Calculated properties

crystal & symmetry & system & functional & remark & result \\
\hline
tantalum monocarbide & No. 225 & dissolved Ti, chemical potentials bounded by the elemental phases or spontaneous vacancy formation, competing compounds not considered & r2SCAN & this method missed its lab check & equilibrium activation energy for diffusion by the Ta vacancy mechanism, relative to its most stable site (Ta-rich limit) 8.08 eV; equilibrium activation energy for diffusion by the Ta vacancy mechanism, relative to its most stable site (C-rich limit) 7.45 eV \\
tantalum heminitride & No. 162 & dissolved Al, chemical potentials bounded by the elemental phases or spontaneous vacancy formation, competing compounds not considered & r2SCAN & this method missed its lab check & equilibrium activation energy for diffusion by the Ta vacancy mechanism, relative to its most stable site (Ta-rich limit) 5.96 eV; equilibrium activation energy for diffusion by the Ta vacancy mechanism, relative to its most stable site (N-rich limit) 4.42 eV \\